DFT results

compound & symmetry & functional & remark & result \\
\hline
ScAuLiAl & F-43m & MACE-MPA-0 (machine-learned potential) & without LO-TO splitting & top zone-centre optical mode 353 cm-1 \\
Zr₃TiS & Pm3̄m & DFT-PBEsol & - & average DOS within approximately ±0.2 eV of the Fermi level 0.965 states/eV per atom \\